Relaxed structures from a DFT study of the reaction O-H* + GaI3 → O-GaI2* + HI (first ligand exchange) on hydroxylated β-Ga2O3(010), with 5.8 terminal OH and 5.8 bridging OH per nm²

They can include metastable forms and reference structures, such as a clean host or a free molecule. Learned potentials proposed many of the starting structures, and made any amorphous part.

A slab (Ga48H32O88), relaxed in r2SCAN+rVV10 with the first 64 atoms held:
168
Lattice="11.595 0 0 -2.9132 11.8541 0 0 0 27.5" pbc="T T F"
H 0.086 2.013 6
H 5.876 2.017 6.003
H 3.481 5.823 6.08
H 9.279 5.826 6.08
H 0.776 6.104 6.14
H 6.575 6.106 6.142
H 3.143 9.469 6.338
H 8.938 9.467 6.337
O 2.661 6.245 6.366
O 8.458 6.245 6.366
O -0.102 5.953 6.536
O 5.697 5.956 6.538
O 2.764 10.25 6.752
O 8.56 10.249 6.75
O -0.211 1.915 6.909
O 5.583 1.913 6.912
H -0.789 7.461 7.334
H 5.008 7.463 7.335
H 4.661 0.448 7.402
H 10.461 0.448 7.402
H -1.98 11.414 7.382
H 3.818 11.414 7.382
H 4.384 3.201 7.571
H 10.173 3.206 7.567
Ga 0.117 4.928 8.009
Ga 5.914 4.929 8.009
Ga 2.827 6.977 7.999
Ga 8.624 6.977 8
O 1.466 0.061 8.066
O 7.262 0.062 8.067
O -1.32 7.886 8.054
O 4.476 7.888 8.054
O 1.3 11.826 8.138
O 7.098 11.827 8.137
O 1.547 3.789 8.156
O 7.344 3.789 8.156
O 4.306 3.982 8.152
O 10.102 3.982 8.155
O 1.374 8.075 8.206
O 7.172 8.075 8.206
Ga 1.709 9.922 8.244
Ga 7.506 9.922 8.244
Ga 1.116 1.959 8.26
Ga 6.912 1.959 8.261
Ga 2.921 4.041 9.534
Ga 8.717 4.042 9.535
Ga 4.236 1.048 9.644
Ga 10.034 1.049 9.644
O 2.686 2.036 9.598
O 8.483 2.036 9.598
O 0.06 5.902 9.586
O 5.857 5.903 9.587
O 2.857 5.961 9.554
O 8.654 5.961 9.554
Ga -0.03 7.827 9.558
Ga 5.768 7.827 9.558
O 0.17 9.834 9.603
O 5.967 9.835 9.604
Ga -1.381 10.825 9.586
Ga 4.416 10.825 9.586
O 2.834 9.941 9.747
O 8.632 9.941 9.747
O 0.026 1.931 9.768
O 5.823 1.93 9.769
O -1.29 7.883 11.04
O 4.509 7.871 11.044
O 1.544 3.849 11.139
O 7.336 3.854 11.131
O 4.146 3.985 11.068
O 9.945 3.983 11.051
Ga -0.032 4.834 11.068
Ga 5.757 4.849 11.084
Ga 2.901 6.993 11.077
Ga 8.698 7.009 11.064
O 1.333 8.007 11.135
O 7.127 8.009 11.137
O 4.279 0.043 11.184
O 10.07 0.051 11.188
Ga 1.332 1.876 11.219
Ga 7.122 1.876 11.216
Ga 1.55 9.986 11.208
Ga 7.343 9.993 11.212
O -1.4 11.817 11.154
O 4.391 11.822 11.151
O 2.777 2.062 12.646
Ga 2.995 4.041 12.605
Ga 8.77 4.058 12.558
O 0.047 5.897 12.57
O 5.827 5.886 12.604
O 2.815 5.957 12.6
O 8.602 5.971 12.585
Ga -0.116 7.812 12.561
Ga 5.683 7.811 12.569
O 0.093 9.796 12.641
O 5.894 9.802 12.635
Ga 4.347 1.06 12.724
Ga 10.149 1.072 12.727
O 0.172 1.927 12.744
O 5.952 1.949 12.741
O 8.569 2.072 12.657
O 2.713 9.924 12.735
O 8.505 9.936 12.739
Ga -1.478 10.803 12.7
Ga 4.322 10.8 12.693
O 10.071 4.038 14.007
O -1.41 7.836 14.016
O 4.397 7.865 14.011
O 4.252 3.999 14.105
Ga 0.082 4.894 14.093
Ga 5.831 4.877 14.144
Ga 2.811 6.976 14.133
Ga 8.591 6.979 14.116
O 1.242 7.947 14.149
O 4.294 0.017 14.236
O 10.07 0.043 14.248
Ga 1.422 1.873 14.248
Ga 7.205 1.905 14.224
O 1.62 3.899 14.199
O 7.423 3.926 14.178
O 7.052 7.98 14.162
Ga 1.443 9.949 14.219
Ga 7.244 9.972 14.229
O 4.373 11.834 14.223
O -1.437 11.805 14.251
Ga 8.991 3.987 15.511
Ga -0.299 7.846 15.528
Ga 5.466 7.883 15.543
O 0.027 1.958 15.647
O 2.806 2.091 15.556
O 8.571 2.156 15.622
Ga 3.107 3.997 15.626
O 2.912 5.937 15.641
O 0.108 5.957 15.617
O 5.939 5.977 15.646
O 0.047 9.685 15.592
O 5.833 9.732 15.581
O 5.875 1.996 15.696
O 8.576 5.915 15.701
O 2.745 9.886 15.735
O 8.536 9.907 15.749
Ga 4.254 1.031 15.794
Ga 10.009 1.029 15.815
Ga -1.397 10.803 15.808
Ga 4.38 10.826 15.776
H 6.857 5.908 15.978
H 0.005 2.723 16.248
H -0.341 5.47 16.348
H 3.405 6.398 16.375
H 9.156 6.443 16.357
H 2.197 10.308 16.44
H 6.422 1.76 16.467
H 8.001 10.321 16.467
O 10.289 4.063 16.867
O -1.428 7.501 16.975
O 4.44 7.607 17.038
H 3.978 8.389 17.349
O 4.416 11.788 17.309
O 1.542 11.85 17.27
O 7.283 11.85 17.283
O 3.562 4.06 17.371
H -1.833 8.274 17.379
O -1.211 11.525 17.444
H 0.902 0.121 17.739
H 0.66 11.703 17.659
H 6.417 11.719 17.7
H 3.549 11.76 17.741
H 3.423 3.211 17.8
H 9.988 4.08 17.779

A slab (Ga49H31I2O88), relaxed in r2SCAN+rVV10 with the first 64 atoms held:
170
Lattice="11.595 0 0 -2.9132 11.8541 0 0 0 27.5" pbc="T T F"
H 0.086 2.013 6
H 5.876 2.017 6.003
H 3.481 5.823 6.08
H 9.279 5.826 6.08
H 0.776 6.104 6.14
H 6.575 6.106 6.142
H 3.143 9.469 6.338
H 8.938 9.467 6.337
O 2.661 6.245 6.366
O 8.458 6.245 6.366
O -0.102 5.953 6.536
O 5.697 5.956 6.538
O 2.764 10.25 6.752
O 8.56 10.249 6.75
O -0.211 1.915 6.909
O 5.583 1.913 6.912
H -0.789 7.461 7.334
H 5.008 7.463 7.335
H 4.661 0.448 7.402
H 10.461 0.448 7.402
H -1.98 11.414 7.382
H 3.818 11.414 7.382
H 4.384 3.201 7.571
H 10.173 3.206 7.567
Ga 0.117 4.928 8.009
Ga 5.914 4.929 8.009
Ga 2.827 6.977 7.999
Ga 8.624 6.977 8
O 1.466 0.061 8.066
O 7.262 0.062 8.067
O -1.32 7.886 8.054
O 4.476 7.888 8.054
O 1.3 11.826 8.138
O 7.098 11.827 8.137
O 1.547 3.789 8.156
O 7.344 3.789 8.156
O 4.306 3.982 8.152
O 10.102 3.982 8.155
O 1.374 8.075 8.206
O 7.172 8.075 8.206
Ga 1.709 9.922 8.244
Ga 7.506 9.922 8.244
Ga 1.116 1.959 8.26
Ga 6.912 1.959 8.261
Ga 2.921 4.041 9.534
Ga 8.717 4.042 9.535
Ga 4.236 1.048 9.644
Ga 10.034 1.049 9.644
O 2.686 2.036 9.598
O 8.483 2.036 9.598
O 0.06 5.902 9.586
O 5.857 5.903 9.587
O 2.857 5.961 9.554
O 8.654 5.961 9.554
Ga -0.03 7.827 9.558
Ga 5.768 7.827 9.558
O 0.17 9.834 9.603
O 5.967 9.835 9.604
Ga -1.381 10.825 9.586
Ga 4.416 10.825 9.586
O 2.834 9.941 9.747
O 8.632 9.941 9.747
O 0.026 1.931 9.768
O 5.823 1.93 9.769
O 4.151 3.989 11.045
O -1.284 7.883 11.044
O 1.54 3.854 11.128
O 7.334 3.853 11.135
O 9.939 3.976 11.061
Ga -0.045 4.835 11.067
Ga 5.764 4.856 11.092
Ga 2.9 7.001 11.071
Ga 8.701 7.013 11.062
O 4.508 7.876 11.05
O 1.334 8.013 11.137
O 7.126 8.009 11.136
O 4.276 0.048 11.189
O 10.07 0.048 11.186
Ga 1.329 1.868 11.218
Ga 7.12 1.875 11.22
Ga 1.554 9.994 11.213
Ga 7.344 9.99 11.21
O -1.402 11.812 11.155
O 4.395 11.817 11.155
Ga 2.972 4.048 12.543
O 2.765 2.059 12.644
Ga 8.762 4.052 12.586
O 0.052 5.895 12.572
O 5.834 5.893 12.615
O 2.83 5.974 12.599
O 8.615 5.967 12.572
Ga -0.1 7.814 12.563
Ga 5.675 7.809 12.571
O 0.103 9.799 12.649
O 5.897 9.791 12.637
Ga 4.345 1.07 12.732
Ga 10.142 1.075 12.722
O 0.159 1.935 12.731
O 5.961 1.931 12.744
O 8.565 2.067 12.658
O 2.718 9.929 12.743
O 8.512 9.933 12.736
Ga -1.471 10.803 12.704
Ga 4.328 10.807 12.707
O 4.246 3.992 13.994
O -1.382 7.834 14.016
O 10.028 4.054 14.056
Ga 0.038 4.884 14.089
Ga 8.635 6.945 14.114
Ga 2.849 6.993 14.135
O 4.43 7.869 14.09
O 7.092 7.947 14.145
O 10.07 0.045 14.238
Ga 1.386 1.875 14.25
Ga 7.219 1.894 14.241
O 1.585 3.885 14.163
O 7.415 3.926 14.18
Ga 5.838 4.876 14.162
O 1.265 7.947 14.17
Ga 1.455 9.967 14.232
Ga 7.257 9.989 14.219
O -1.437 11.818 14.25
O 4.368 11.822 14.25
O 4.283 0.042 14.258
Ga 3.136 3.972 15.463
Ga 5.707 7.824 15.505
Ga -0.3 7.879 15.538
O 5.849 9.709 15.541
O 0.018 1.955 15.647
O 5.831 2.027 15.625
O 2.778 2.134 15.601
O 8.581 2.155 15.62
Ga 8.927 4.015 15.611
O 0.164 5.955 15.642
O 0.052 9.714 15.585
O 2.76 5.893 15.664
O 5.626 5.903 15.651
O 8.611 5.935 15.673
O 2.758 9.85 15.728
O 8.548 9.903 15.729
Ga 4.238 1.045 15.824
Ga 10.002 1.019 15.818
Ga -1.4 10.818 15.813
Ga 4.395 10.784 15.792
H 1.822 5.965 15.956
H -0.078 2.766 16.188
H -0.358 5.434 16.325
H 9.114 6.443 16.375
H 6.229 2.297 16.468
H 2.233 10.225 16.468
H 8.009 10.3 16.456
O 10.424 4.085 16.803
O 4.185 4.022 17.039
O -1.35 7.518 17.013
O 4.488 0.035 17.295
O 7.306 11.828 17.272
O 5.798 7.556 17.378
O -1.208 11.561 17.434
O 4.536 11.566 17.404
Ga 5.27 5.642 17.503
H -1.678 8.281 17.497
H 0.891 0.13 17.733
H 10.172 4.143 17.73
H 0.707 11.731 17.709
H 6.438 11.691 17.688
H 3.722 3.737 17.837
H 3.671 11.813 17.759
H 5.482 8.202 18.019
I 7.291 4.208 18.321
I 3.648 6.16 19.465
